First-principles data

Task: estimate the r2SCAN result for zinc at the Σ7 (321)[1̄11] symmetric tilt grain boundary in fcc copper (substituting for Cu 0.7 Å from the boundary plane, one solute atom per 0.96 nm²) (remark: this method missed its lab check).
Answer: segregation energy relative to a substitutional site in bulk Cu (negative = favorable segregation) -0.06 eV

Task: estimate the r2SCAN result for In-substituted wurtzite Al₀.₇₅Sc₀.₂₅N (16.7% cation-site substitution) (stress-free, one quasi-random Al28Sc12In8N48 cell, lowest unconstrained path found for polarization reversal in 48 formula units) (remark: not checked against measurements).
Answer: activation barrier for ferroelectric switching 73.1 meV per formula unit

Task: estimate the RPBE//rev-vdW-DF2 result for H₂O* → OH* + H* on O-precovered, Si-terminated tetragonal MoSi₂(112) (7.3 O/nm²) (1.24 nm² cell) (remark: the layer has a lower arrangement that the search missed; the barrier may be too high, as the path starts above the reactants' lowest state; the surface itself rearranges; counts from the reactant's rearranged layer; the top may be too high, as its layer is in a higher form than the reactant's; may include a further rebuilding of the surface; any barrier to entering the layer is left out).
Answer: apparent activation energy relative to the gas-phase reactant 0.54 eV

Task: estimate the B2GP-PLYP-D3(BJ)//ωB97X-D3(BJ) result for the gas-phase dissociative electron attachment e⁻ + SnH(OH)3 → Sn(OH)3 + H⁻ (remark: not checked against measurements).
Answer: thermodynamic threshold energy at 0 K 2.45 eV

Q: What does CCSD(T)//ωB97X-D3(BJ) give for the gas-phase ion-pair formation e⁻ + GeHMe2 → GeMe2⁺ + H⁻ + e⁻ (remark: not checked against measurements)?
A: The thermodynamic threshold energy at 0 K is 9.53 eV.

Task: estimate the HSE06 result for a single sodium atom adsorbed on a suspended InSe monolayer (remark: such sites, shapes and spins missed their lab check).
Answer: total spin magnetization for charge state +1 0.0 Bohr magnetons, d_min(Na–Se) in charge state +1 2.96 angstrom, height of sodium above the surface atomic plane of the 2D layer (charge state +1) 1.84 angstrom, Bader charge of the Na atom in charge state +1 0.90 e, total spin magnetization for charge state -1 0.0 Bohr magnetons and d_min(Na–Se) in charge state -1 2.79 angstrom

Task: estimate the HSEsol result for Hg_Si in α-quartz silica (in its lowest form at each charge) (remark: not checked against measurements).
Answer: ΔV_rel (q = -2, EF = EV) 22.9 Å3, relaxation volume for q = -2, EF at the CBM -10.4 Å3, change in formation energy per unit tensile biaxial strain in the (001) plane for charge state -2 with the Fermi level at the valence band maximum -99 meV/%, dE_f/dε for uniaxial stress ∥ [100] (ε > 0 in tension, q = -2, EF = E_VBM, min. over orientations) -67 meV/% and maximum strain derivative of the defect formation energy over orientations, uniaxial tension along [100], charge state -2, Fermi level at the VBM -4 meV/%

Q: What does LC-ωPBE-D3(BJ)/SMD//B3LYP-D4 give for the aqueous cleavage of the Si-O bond of Si(OH)3-OSi(OH)3 (a cluster model of SiO2) by water (helped by NH4⁺) (3 further explicit waters, etchant at 1 mol/L, an alternative to the lowest path found, associative path) (remark: this method missed its lab check)?
A: The effective activation Gibbs energy at 25 °C (maximum rise above the lowest preceding minimum, reactants included) is 90.9 kJ/mol.

Q: What does PBE0-D3(BJ)/SMD//B3LYP-D4 give for the aqueous cleavage of the In-N bond of In(OH)2(H2O)-NH2 (a cluster model of InN) by acid hydrolysis with H3O⁺ (3 further explicit waters, etchant at 1 mol/L, hydrolysis) (remark: this method missed its lab check; includes the metal's uptake of water; the metal may hold too few waters)?
A: The G_rel of the reactant complex (RC) at 25 °C, with the infinitely separated reactants set to zero is -39.2 kJ/mol, the free energy change from the separate reactants to the In-N bond-breaking transition state at 25 °C is 15.6 kJ/mol and the ΔG(separated reactants → product complex) at 25 °C is -23.8 kJ/mol.

Q: What does DD-PBE0 on HSE06 geometries give for Mn_Zn in wurtzite zinc oxide (charge +2, spin 3/2, about Cs symmetry, nucleus: O with 1 Mn at 1.77 Å and 3 Zn at 2.13 to 2.15 Å, 1.77 Å from the atom with the most spin)?
A: The Fermi contact hyperfine coupling a_iso of ¹⁷O is -2.41 MHz, the ¹⁷O anisotropic HFCC A_aniso (A∥ = A_iso + 2A_aniso) is 7.32 MHz, the nuclear quadrupole coupling constant of ¹⁷O is -4.98 MHz and the net unpaired spin inside the atomic Voronoi polyhedron is -0.001 electrons.

Q: What does r2SCAN give for wurtzite AlN doped with Zr (6.25% of cation sites), charge-compensated by cation vacancies (2.08% of cation sites) (stress-free, one quasi-random Al44Zr3N48 cell, uniform polarization reversal through the layered hexagonal structure) (remark: the same calculation in r2SCAN+rVV10 missed its lab check; real films switch at far lower fields)?
A: The intrinsic coercive field from the maximum slope of the switching path, forward is 24.6 MV/cm and the Ec,int from the path's maximum slope, backward direction is 24.7 MV/cm.

Q: What does RPBE on r2SCAN+rVV10 geometries give for one Ti adatom on free-standing monolayer 1H-MoS₂ with one Mo replaced by Re (remark: not checked against measurements)?
A: The permeation barrier across the sheet, referenced to the landing site is 1.75 eV.

Q: What does ωB97M-V//ωB97X-D3(BJ) give for gaseous Si(CF3)Cl2 (name: dichloro(trifluoromethyl)silicon)?
A: The contribution of silicon 3p atomic orbitals to the molecular orbital that loses an electron on vertical ionization is 40 %, the contribution of chlorine 3p atomic orbitals to the molecular orbital that loses an electron on vertical ionization is 25 %, the contribution of silicon 3s atomic orbitals to the molecular orbital that loses an electron on vertical ionization is 20 %, the contribution of fluorine 2p atomic orbitals to the molecular orbital that loses an electron on vertical ionization is 4 %, the residual weight of the vertically ionized orbital after projecting out the occupied free-atom shells is 6 % and the root-mean-square radius of the orbital emptied on vertical ionisation is 1.8 angstrom.

Q: What does harmonic transition-state theory on rev-vdW-DF2 give for the reaction Ir(MeCp)(chd)* → Ir(chd)* + (MeCp)* on Ir(111) precovered with 1.2 (MeCp) per nm² (1.61 nm² cell, chd: 1,3-cyclohexadiene) (remark: this method missed its lab check on clean surfaces' barriers; the path may rise further; only an estimate, as no saddle converged; may be too fast, as any rise to the separated fragments isn't counted)?
A: The log10 of the forward rate constant in s⁻¹ at 200 °C is 2.2, the log10 of the forward rate constant in s⁻¹ at 300 °C is 3.7 and the log10 of the forward rate constant in s⁻¹ at 400 °C is 4.8.

Task: estimate the transition-state theory on CCSD(T)//PBE0-D3(BJ) with Lindemann falloff result for the gas-phase reaction HiPr-amd → CH3CH(CH3)NHC(CH3)NH + CH3CHCH2 (HiPr-amd: N,N'-diisopropylacetamidine) (remark: the same calculation in ωB97M-V missed its lab check on main-group rates).
Answer: log10 of the rate coefficient in s⁻¹ at 300 °C with N₂ as bath gas at 100 Pa -12.0

Task: estimate the CCSD(T)//ωB97X-D3(BJ) result for the appearance of F⁺ from gaseous InF₂I under electron impact (co-products: InFI + 2 e⁻) (remark: not checked against measurements).
Answer: thermodynamic threshold energy at 0 K 21.80 eV